Computed values

| Formula | Symmetry | Case | Functional | WGP ER (λ = 365 nm) [dB] | 365 nm transmittance as a wire-grid polarizer [%] |
|---|---|---|---|---|---|
| FeB₂ (iron diboride) | Pnma, No. 62 | gap: own, wavelength: 365, period: 100, width: 30, height: 150 | Meep, on r2SCAN | 42.6 | 62 |
| YBi₁₂O₂₀ | I23, No. 197 | - | Meep, on r2SCAN | 5.4 | 87 |